Within rSCAN, MgZnTe2O8 in P2, monoclinic is found to have an enthalpy of formation of -1.6 eV/atom.

Within rVV10, CCl2F3I in Cmce, orthorhombic (+2.4% uniaxial strain along [001]) is found to have a calculated E_gap of 1.7 eV.

Within DFT-LDA, C8H7NO2 in P21, monoclinic (at 0.5 GPa) is found to have a calculated lowest direct band-gap energy E_dir of 2.513 eV.

Within DFT (PBEsol), Cs2UI6 in P-3m1, trigonal is found to have an average volume per atom of 45 A^3/atom.

Within DFT (PBEsol), Pt3Cu3Al2 in Pmmm, orthorhombic is found to have a lowest zone-centre optic mode frequency (negative when imaginary) of 75.35 cm⁻¹.

YCrCo6 in P4/mmm, tetragonal was studied in DFT (PBEsol) (remark: doubtful), where its bulk modulus B equals 176 GPa.

Within PBEsol+DMFT, VMnIrCo in Pmmm, orthorhombic is found to have a largest persistent d-electron local moment in the paramagnet of 1.344 μB, a maximum short-time (τ = 0) d-shell moment of 2.386 μB and a quasiparticle mass enhancement factor m*/mb of 2.211.

Within SCAN, NaGeBiTe3 in P3m1, trigonal (+2% uniaxial strain along [0001], other dimensions held) is found to have a reciprocal of the direction-averaged inverse hole effective mass of 0.442 m0.